DFT results

formula, case, functional, remark, result
aqueous-phase oxidation of the Si-Si bond of SiF3-SiF3 (Si cluster model) by HO2⁻, "microsolvated by 3 additional H2O, c(etchant) = 1 mol/L, oxidation in multiple steps", ωB97M-V/SMD//B3LYP-D4, this method missed its lab check; the change with temperature is unreliable, Gibbs free energy barrier at 80 °C (largest rise from the reactants or any preceding minimum) 33.5 kJ/mol; per-bond log10 TST rate (rate in s⁻¹) for 1 M etchant at T = 80 °C 7.9
Si–Si bond-breaking reaction in H2O solution between the NH2O⁻ anion and an edge Si(OH)2-Si unit of the H-saturated Si10 cage representing a silicon (100) facet, "associative pathway, 3 additional explicit waters, etchant concentration 1 mol/L", ωB97M-V/SMD//B3LYP-D4, this method missed its lab check; the change with temperature is unreliable, Gibbs free energy barrier at 80 °C (largest rise from the reactants or any preceding minimum) 45.2 kJ/mol; per-bond log10 TST rate (rate in s⁻¹) for 1 M etchant at T = 80 °C 6.2
wet-etch step in which H3PO4 in water breaks the Ge-O bond of the GeO2 cluster model Ge(OGeH3)(OH)2-OGeH3, "associative pathway, 3 additional explicit waters, etchant concentration 1 mol/L", ωB97M-V/SMD//B3LYP-D4, this method missed its lab check; the change with temperature is unreliable, Gibbs free energy barrier at 80 °C (largest rise from the reactants or any preceding minimum) 42.7 kJ/mol; per-bond log10 TST rate (rate in s⁻¹) for 1 M etchant at T = 80 °C 6.5; Gibbs free energy barrier at 160 °C (largest rise from the reactants or any preceding minimum) 61.0 kJ/mol; per-bond log10 TST rate (rate in s⁻¹) for 1 M etchant at T = 160 °C 5.6
"Si(CH3)F2–OSiH3 + HF·H3O⁺ (aqueous Si–O cleavage, low-k OSG cluster model)", "1 M pre-complexed etchant, +3 explicit H2O, associative route", ωB97M-V/SMD//B3LYP-D4, this method missed its lab check; the change with temperature is unreliable, Gibbs free energy barrier at 80 °C (largest rise from the reactants or any preceding minimum) 74.2 kJ/mol; common logarithm of the transition-state theory (TST) rate per bond per second with 1 molar pre-associated etchant at 80 °C 1.9
Si–O bond breaking by H2PO4⁻(aq) in the Si(OH)3-OB(OH)2 cluster model of borosilicate glass, "associative pathway, 3 additional explicit waters, etchant concentration 1 mol/L", ωB97M-V/SMD//B3LYP-D4, this method missed its lab check; the change with temperature is unreliable, Gibbs free energy barrier at 80 °C (largest rise from the reactants or any preceding minimum) 64.8 kJ/mol; per-bond log10 TST rate (rate in s⁻¹) for 1 M etchant at T = 80 °C 3.3; Gibbs free energy barrier at 160 °C (largest rise from the reactants or any preceding minimum) 82.3 kJ/mol; per-bond log10 TST rate (rate in s⁻¹) for 1 M etchant at T = 160 °C 3.0
aqueous cleavage of the Si-O bond of Si(OH)3-OGe(OH)3 (a cluster model of SiGe's oxide) by HF with H3PO4, "1 M pre-complexed etchant, +3 explicit H2O, associative route", ωB97M-V/SMD//B3LYP-D4, this method missed its lab check; the change with temperature is unreliable, Gibbs free energy barrier at 80 °C (largest rise from the reactants or any preceding minimum) 73.6 kJ/mol; common logarithm of the transition-state theory (TST) rate per bond per second with 1 molar pre-associated etchant at 80 °C 2.0; Gibbs free energy barrier at 160 °C (largest rise from the reactants or any preceding minimum) 94.5 kJ/mol; common logarithm of the transition-state theory (TST) rate per bond per second with 1 molar pre-associated etchant at 160 °C 1.6
OH⁻-driven cleavage of the Ge-O linkage of Ge(OH)3-OH in water, "associative pathway, 3 additional explicit waters, etchant concentration 1 mol/L", ωB97M-V/SMD//B3LYP-D4, this method missed its lab check; the change with temperature is unreliable, Gibbs free energy barrier at 80 °C (largest rise from the reactants or any preceding minimum) 43.5 kJ/mol; per-bond log10 TST rate (rate in s⁻¹) for 1 M etchant at T = 80 °C 6.4
the aqueous cleavage of the Ge-Si bond of Ge(SiH3)(OH)2-SiH3 (a cluster model of SiGe) by OH⁻, "2 further explicit waters, etchant at 1 mol/L, associative path", ωB97M-V/SMD//B3LYP-D4, this method missed its lab check; the change with temperature is unreliable; ωB97M-V's barriers for Ge and SiGe are far above those from measured etch rates, Gibbs free energy barrier at 80 °C (largest rise from the reactants or any preceding minimum) 73.4 kJ/mol; per-bond log10 TST rate (rate in s⁻¹) for 1 M etchant at T = 80 °C 2.0
"hydrolytic Si-O bond scission of Si(OH)3-OPO(OH)2 (PSG cluster) in water, assisted by NH3", "associative pathway, 3 additional explicit waters, etchant concentration 1 mol/L", ωB97M-V/SMD//B3LYP-D4, this method missed its lab check; the change with temperature is unreliable, Gibbs free energy barrier at 80 °C (largest rise from the reactants or any preceding minimum) 51.8 kJ/mol; per-bond log10 TST rate (rate in s⁻¹) for 1 M etchant at T = 80 °C 5.2
aqueous-phase hydrolysis of the Si-O linkage by H3O⁺ in the Si(OSiH3)2(OH)-OH cluster representing SiO2, "associative pathway, 3 additional explicit waters, etchant concentration 1 mol/L", ωB97M-V/SMD//B3LYP-D4, "this method missed its lab check; the change with temperature is unreliable; probably too high, as the hydronium must stay beside the bond", Gibbs free energy barrier at 80 °C (largest rise from the reactants or any preceding minimum) 82.4 kJ/mol; per-bond log10 TST rate (rate in s⁻¹) for 1 M etchant at T = 80 °C 0.7; Gibbs free energy barrier at 160 °C (largest rise from the reactants or any preceding minimum) 97.4 kJ/mol; per-bond log10 TST rate (rate in s⁻¹) for 1 M etchant at T = 160 °C 1.2
"aqueous SiH2(OH)-SnH3 + HF2⁻ reaction (Si–Sn cleavage, SiGeSn cluster model)", "associative pathway, 3 additional explicit waters, etchant concentration 1 mol/L", ωB97M-V/SMD//B3LYP-D4, "this method missed its lab check; the change with temperature is unreliable; rough, as its top isn't a saddle", Gibbs free energy barrier at 80 °C (largest rise from the reactants or any preceding minimum) 50.7 kJ/mol; per-bond log10 TST rate (rate in s⁻¹) for 1 M etchant at T = 80 °C 5.4
the aqueous cleavage of the Si-O bond of Si(OH)3-OSiH3 (a cluster model of SiO2) by H3PO4 with H3O⁺, "3 further explicit waters, etchant at 1 mol/L, its parts already together, associative path", ωB97M-V/SMD//B3LYP-D4, this method missed its lab check; the change with temperature is unreliable; a lower path may exist, Gibbs free energy barrier at 80 °C (largest rise from the reactants or any preceding minimum) 87.8 kJ/mol; common logarithm of the transition-state theory (TST) rate per bond per second with 1 molar pre-associated etchant at 80 °C -0.1; Gibbs free energy barrier at 160 °C (largest rise from the reactants or any preceding minimum) 105.8 kJ/mol; common logarithm of the transition-state theory (TST) rate per bond per second with 1 molar pre-associated etchant at 160 °C 0.2
Zr–N bond cleavage in Zr(OH)3-NH2 (a cluster model of an oxidized zirconium nitride surface) by HCl in aqueous solution, "3 extra explicit H2O, [preassociated etchant] = 1 M, via initial coordination of the entering group to the metal", ωB97M-V/SMD//B3LYP-D4, "this method missed its lab check; the change with temperature is unreliable; the metal has fewer neighbors than in many solids, so may react far more easily than its film; the metal may hold too few waters; ωB97M-V's barriers on metals are below measured ones", Gibbs free energy barrier at 80 °C (largest rise from the reactants or any preceding minimum) 51.6 kJ/mol; common logarithm of the transition-state theory (TST) rate per bond per second with 1 molar pre-associated etchant at 80 °C 5.2
the aqueous cleavage of the Si-Ge bond of SiH2(GeH3)-GeH3 (a cluster model of SiGe) by HF2⁻, "6 further explicit waters, etchant at 1 mol/L, associative path", ωB97M-V/SMD//B3LYP-D4, "this method missed its lab check; the change with temperature is unreliable; rough, as its top isn't a saddle; ωB97M-V's barriers for Ge and SiGe are far above those from measured etch rates", Gibbs free energy barrier at 80 °C (largest rise from the reactants or any preceding minimum) 95.0 kJ/mol; per-bond log10 TST rate (rate in s⁻¹) for 1 M etchant at T = 80 °C -1.2
"Si-H bond of Si(OSiH3)2(SiH3)-H, a model cluster for native silicon oxide, oxidized by aqueous H2O2 with added HF", "1 mol dm⁻³ preassociated etchant, 3 further water molecules treated explicitly, oxidation in more than one elementary step", ωB97M-V/SMD//B3LYP-D4, this method missed its lab check; the change with temperature is unreliable, Gibbs free energy barrier at 80 °C (largest rise from the reactants or any preceding minimum) 140.8 kJ/mol; common logarithm of the transition-state theory (TST) rate per bond per second with 1 molar pre-associated etchant at 80 °C -8.0
Ga–N bond-breaking reaction of the GaN model cluster Ga(OH)2(H2O)-NHGa(OH)2(H2O) with AcOH in water, "3 extra explicit H2O, [etchant] = 1 M, incoming ligand coordinates to the metal first", ωB97M-V/SMD//B3LYP-D4, "this method missed its lab check; the change with temperature is unreliable; the metal has fewer neighbors than in many solids, so may react far more easily than its film; the metal may hold too few waters; ωB97M-V's barriers on metals are below measured ones; forms with a further bridge, which can be much lower, were left out", Gibbs free energy barrier at 80 °C (largest rise from the reactants or any preceding minimum) 55.8 kJ/mol; per-bond log10 TST rate (rate in s⁻¹) for 1 M etchant at T = 80 °C 4.6
HF-mediated Si–N bond breaking with H3O⁺ participation in the SiF3-NHSiF3 cluster model of SiN_x in aqueous media, "1 M pre-complexed etchant, +3 explicit H2O, associative route", ωB97M-V/SMD//B3LYP-D4, "this method missed its lab check; the change with temperature is unreliable; rough, as its top isn't a saddle; ωB97M-V's Si-N barriers are far below those from measured etch rates", Gibbs free energy barrier at 80 °C (largest rise from the reactants or any preceding minimum) 38.1 kJ/mol; common logarithm of the transition-state theory (TST) rate per bond per second with 1 molar pre-associated etchant at 80 °C 7.2
the aqueous cleavage of the Si-Si bond of Si(SiH3)(OH)2-SiH3 (a cluster model of silicon) by F⁻, "4 further explicit waters, etchant at 1 mol/L, associative path", ωB97M-V/SMD//B3LYP-D4, this method missed its lab check; the change with temperature is unreliable, Gibbs free energy barrier at 80 °C (largest rise from the reactants or any preceding minimum) 49.6 kJ/mol; per-bond log10 TST rate (rate in s⁻¹) for 1 M etchant at T = 80 °C 5.5
"aqueous Si(OH)2F-OSiH3 + HF2⁻ reaction (Si–O cleavage, SiO2 cluster model)", "no explicit water beyond the model, etchant concentration 1 mol·L⁻¹, associative mechanism", ωB97M-V/SMD//B3LYP-D4, this method missed its lab check; the change with temperature is unreliable; with so few waters the barrier may be far off, Gibbs free energy barrier at 80 °C (largest rise from the reactants or any preceding minimum) 35.2 kJ/mol; per-bond log10 TST rate (rate in s⁻¹) for 1 M etchant at T = 80 °C 7.7
aqueous oxidation of the Si-Si bond of Si(NH2)3-SiH3 (a cluster model of silicon-rich nitride) by H2O2, "microsolvated by 3 additional H2O, c(etchant) = 1 mol/L, oxidation in multiple steps", ωB97M-V/SMD//B3LYP-D4, this method missed its lab check; the change with temperature is unreliable, Gibbs free energy barrier at 80 °C (largest rise from the reactants or any preceding minimum) 58.8 kJ/mol; per-bond log10 TST rate (rate in s⁻¹) for 1 M etchant at T = 80 °C 4.2
aqueous oxidation of the Si-Si bond of Si(OH)3-SiH2BH3⁻ (a cluster model of boron-doped silicon) by peracetic acid, "microsolvated by 3 additional H2O, c(etchant) = 1 mol/L, oxidation in multiple steps", ωB97M-V/SMD//B3LYP-D4, this method missed its lab check; the change with temperature is unreliable, Gibbs free energy barrier at 80 °C (largest rise from the reactants or any preceding minimum) 102.4 kJ/mol; per-bond log10 TST rate (rate in s⁻¹) for 1 M etchant at T = 80 °C -2.3
"aqueous cleavage of the Si-Si bond of Si(OH)-Si at a corner of a ten-atom cage cut from silicon and capped with H, as on a (111) face (a cluster model of silicon) by water (helped by NH3)", "explicit solvation by 3 extra waters, 1 molar etchant, direct channel, not via an adduct", ωB97M-V/SMD//B3LYP-D4, this method missed its lab check; the change with temperature is unreliable, Gibbs free energy barrier at 80 °C (largest rise from the reactants or any preceding minimum) 68.7 kJ/mol; per-bond log10 TST rate (rate in s⁻¹) for 1 M etchant at T = 80 °C 2.7
the aqueous cleavage of the Ti-N bond of TiF3-NHTi(OH)3 (a cluster model of the oxidised surface of a nitride of Ti) by HO2⁻ (keeping its O-O bond), "3 further explicit waters, etchant at 1 mol/L, a path on which the metal first binds the new group", ωB97M-V/SMD//B3LYP-D4, "this method missed its lab check; the change with temperature is unreliable; the metal has fewer neighbors than in many solids, so may react far more easily than its film; the metal may hold too few waters; ωB97M-V's barriers on metals are below measured ones; forms with a further bridge, which can be much lower, were left out", Gibbs free energy barrier at 80 °C (largest rise from the reactants or any preceding minimum) 34.3 kJ/mol; per-bond log10 TST rate (rate in s⁻¹) for 1 M etchant at T = 80 °C 7.8
aqueous HO2⁻ etch step that breaks the Zr-O bond of the ZrO2 model cluster Zr(OH)3-OZr(OH)3 but not the etchant's O-O bond, "3 extra explicit H2O, [etchant] = 1 M, incoming ligand coordinates to the metal first", ωB97M-V/SMD//B3LYP-D4, "this method missed its lab check; the change with temperature is unreliable; the metal has fewer neighbors than in many solids, so may react far more easily than its film; the metal may hold too few waters; ωB97M-V's barriers on metals are below measured ones; forms with a further bridge, which can be much lower, were left out", Gibbs free energy barrier at 80 °C (largest rise from the reactants or any preceding minimum) 43.5 kJ/mol; per-bond log10 TST rate (rate in s⁻¹) for 1 M etchant at T = 80 °C 6.4
"aqueous BF2-OSi(OH)3 + H2O reaction with NH3 assistance (B-O cleavage, borosilicate glass cluster model)", "associative pathway, 3 additional explicit waters, etchant concentration 1 mol/L", ωB97M-V/SMD//B3LYP-D4, "this method missed its lab check; the change with temperature is unreliable; rough, as its top isn't a saddle", Gibbs free energy barrier at 80 °C (largest rise from the reactants or any preceding minimum) 82.1 kJ/mol; per-bond log10 TST rate (rate in s⁻¹) for 1 M etchant at T = 80 °C 0.7
the aqueous cleavage of the Si-Ge bond of SiH(GeH3)(OH)-GeH3 (a cluster model of SiGe) by HF2⁻ with NH4⁺, "3 further explicit waters, etchant at 1 mol/L, its parts already together, associative path", ωB97M-V/SMD//B3LYP-D4, this method missed its lab check; the change with temperature is unreliable; ωB97M-V's barriers for Ge and SiGe are far above those from measured etch rates, Gibbs free energy barrier at 80 °C (largest rise from the reactants or any preceding minimum) 67.9 kJ/mol; common logarithm of the transition-state theory (TST) rate per bond per second with 1 molar pre-associated etchant at 80 °C 2.8
the aqueous cleavage of the W-N bond of WO2(OH)-NHWO2OH (a cluster model of the oxidised surface of a nitride of W) by HCl, "3 further explicit waters, etchant at 1 mol/L, its parts already together, a path on which the metal first binds the new group", ωB97M-V/SMD//B3LYP-D4, "this method missed its lab check; the change with temperature is unreliable; the metal has fewer neighbors than in many solids, so may react far more easily than its film; the metal may hold too few waters; ωB97M-V's barriers on metals are below measured ones; forms with a further bridge, which can be much lower, were left out", Gibbs free energy barrier at 80 °C (largest rise from the reactants or any preceding minimum) 30.4 kJ/mol; common logarithm of the transition-state theory (TST) rate per bond per second with 1 molar pre-associated etchant at 80 °C 8.4
aqueous oxidation of the Ge-Ge bond of Ge(OGeH3)2(GeH3)-GeH3 (a cluster model of germanium under its native oxide) by peracetic acid, "microsolvated by 3 additional H2O, c(etchant) = 1 mol/L, oxidation in multiple steps", ωB97M-V/SMD//B3LYP-D4, "this method missed its lab check; the change with temperature is unreliable; probably too high, as this functional overestimates saddles with a long O-O bond; ωB97M-V's barriers for Ge and SiGe are far above those from measured etch rates", Gibbs free energy barrier at 80 °C (largest rise from the reactants or any preceding minimum) 108.0 kJ/mol; per-bond log10 TST rate (rate in s⁻¹) for 1 M etchant at T = 80 °C -3.1
hydrolysis of the Si-Si bond in SiH(SiH3)2-SiH3 (a cluster model of silicon) in aqueous solution, "1 extra explicit H2O, pure water, direct path, no adduct", ωB97M-V/SMD//B3LYP-D4, this method missed its lab check; the change with temperature is unreliable; a structure keeps a stray imaginary mode, Gibbs free energy barrier at 80 °C (largest rise from the reactants or any preceding minimum) 170.5 kJ/mol; log10 of the per-bond transition state theory rate in s⁻¹ at 80 °C in pure H2O -12.4; Gibbs free energy barrier at 160 °C (largest rise from the reactants or any preceding minimum) 181.5 kJ/mol; log10 of the per-bond transition state theory rate in s⁻¹ at 160 °C in pure H2O -8.9
"aqueous Si(OH)3-OPO(OH)2 + H2F3⁻ reaction (Si–O cleavage, cluster model of phosphosilicate glass)", "associative pathway, 3 additional explicit waters, etchant concentration 1 mol/L", ωB97M-V/SMD//B3LYP-D4, this method missed its lab check; the change with temperature is unreliable, Gibbs free energy barrier at 80 °C (largest rise from the reactants or any preceding minimum) 38.4 kJ/mol; per-bond log10 TST rate (rate in s⁻¹) for 1 M etchant at T = 80 °C 7.2
the aqueous cleavage of the In-N bond of InF2(H2O)-NHIn(OH)2(H2O) (a cluster model of InN) by acid hydrolysis with H3O⁺, "3 further explicit waters, etchant at 1 mol/L, hydrolysis", ωB97M-V/SMD//B3LYP-D4, "this method missed its lab check; the change with temperature is unreliable; the metal has fewer neighbors than in many solids, so may react far more easily than its film; the metal may hold too few waters; ωB97M-V's barriers on metals are below measured ones; forms with a further bridge, which can be much lower, were left out", Gibbs free energy barrier at 80 °C (largest rise from the reactants or any preceding minimum) 76.4 kJ/mol; per-bond log10 TST rate (rate in s⁻¹) for 1 M etchant at T = 80 °C 1.6; Gibbs free energy barrier at 160 °C (largest rise from the reactants or any preceding minimum) 76.2 kJ/mol; per-bond log10 TST rate (rate in s⁻¹) for 1 M etchant at T = 160 °C 3.8
"aqueous oxidation of the Si-Si bond of SiF-Si at a corner of a ten-atom cage cut from silicon and capped with H, as on a (111) face (a cluster model of silicon) by H2O2 with F⁻", "1 mol dm⁻³ preassociated etchant, 3 further water molecules treated explicitly, oxidation in more than one elementary step", ωB97M-V/SMD//B3LYP-D4, this method missed its lab check; the change with temperature is unreliable, Gibbs free energy barrier at 80 °C (largest rise from the reactants or any preceding minimum) 82.5 kJ/mol; common logarithm of the transition-state theory (TST) rate per bond per second with 1 molar pre-associated etchant at 80 °C 0.7